First-principles data

| compound | symmetry | case | functional | remark | result |
|---|---|---|---|---|---|
| YbCuBi | #186 | - | rev-vdW-DF2 | doubtful: it includes the strain energy of another functional's geometry | heat of formation -0.61 eV per atom |
| W3Mo3RuIr | R3 | neutral W vacancy, 32-atom cell | r2SCAN | - | average outward displacement of the defect's nearest neighbors -0.055 Å; largest displacement magnitude among host-lattice atoms 0.148 Å |
| Ga2Al2BAs5 | #160 | neutral B-on-Ga antisite defect (site 1 of 2), 40-atom cell, from the pure elements | HSE06 | doubtful: it includes the strain energy of another functional's geometry | E_f 1.57 eV |
| Ni3InSn2 | #191 | neutral missing Sn atom, 36-atom cell, from the pure elements | BEEF-vdW | - | E_f 1.87 eV |
| Sc2TeSe | #194 | - | r2SCAN+SOC | - | density of states within about 0.4 eV of the Fermi energy 0.464 states/eV per atom |
| Nb2CN | P-6m2 | - | HSE06 | - | density of states within about 0.4 eV of the Fermi energy 0.324 states/eV per atom |
| NbCrC2 | P4/mmm | - | PBEsol+DMFT | - | max. long-lived d moment (PM state) 1.426 μ_B; instantaneous d-shell moment (maximum over sites) 2.297 μ_B; quasiparticle mass enhancement 2.948 |
| Pd6Sb2P | #189 | (10-10) slab, 6.0 Å film | HSEsol | doubtful: it includes the strain energy of another functional's geometry | γ_surf 0.97 J m-2 |
| MnVSb2O8 | Cmmm | - | r2SCAN+rVV10 | doubtful: it includes the strain energy of another functional's geometry | heat of formation -1.97 eV per atom |
| Hf6ZrN7 | #12 | neutral H at an interstitial site, 42-atom cell | TM | - | density of states within about 0.4 eV of the Fermi energy 0.300 states/eV per atom |
| Ta3Mo2 | I4/mmm | (110) surface, 4.5 Å film | PET-MAD-S 1.6 (machine-learned potential) | - | γ_surf 2.81 J m-2 |
| Hf3Ta2Se10 | #12 | isolated sheet, 2 layers | r2SCAN+D3(BJ) | - | energy of cleavage 0.41 J m-2 |
| LaNiGe2 | Cmcm | (001) surface, 8.4 Å film | PET-OMat-S (machine-learned potential) | - | γ_surf 1.04 J m-2 |
| KMg4Sb3 | #123 | neutral Sb-on-Mg antisite defect, 32-atom cell, from the pure elements | LDA | doubtful: it includes the strain energy of another functional's geometry | E_f 1.71 eV |
| GeSeTe | #25 | isolated sheet, 3 layers | rVV10 | doubtful | work function 4.81 eV |
| IrSbP | #14 | (010) slab, 9.3 Å film | r2SCAN | - | γ_surf 1.41 J m-2 |
| Mg5Pd6Sn | #10 | - | r2SCAN | - | a 4.448 Å; lattice parameter b 6.501 Å; unit-cell parameter c 6.994 Å; mass density 7.568 g/cm³; average nearest-neighbor distance ⟨dNN⟩ 2.741 Å; conventional unit cell angle β 107.6 deg |
| GaAl6P4As3 | #160 | neutral Al-on-As antisite defect (site 1 of 3), 42-atom cell | PBEsol | - | theoretical ε(lowest unoccupied) − ε(highest occupied) 0.000 eV |
| Zr2TiSe6 | #12 | - | r2SCAN+D3(BJ) | - | heat of formation -1.47 eV per atom |
| La2Mn3RhP4 | P-4m2 | Cu substituting for Mn (site 3 of 3), 1 in 9 | r2SCAN | - | electron spin polarization in an energy window around EF -3.05 %; highest spin moment of any atom 3.517 μ_B |
| HfZrN2 | #59 | Na incorporated on the Hf sublattice, 1 in 8 | HSE12 | - | density of states within about 0.4 eV of the Fermi energy 0.190 states/eV per atom |
| Y3AsS2 | P-3m1 | (10-10) surface, 10.2 Å film | vdW-DF2 | - | density of states within about 0.2 eV of the Fermi energy 0.534 states/eV per atom |
| Sr4Pb4S4Te3Se | #160 | - | OFR2 | doubtful: it includes the strain energy of another functional's geometry | E_mix (ref. SrPbSSe and SrPbSTe, both R3m) 8.813 meV atom⁻¹ |
| Y2IrNi | Fm-3m | (110) surface, 11.9 Å film | PBEsol | - | γ_surf 1.33 J m-2 |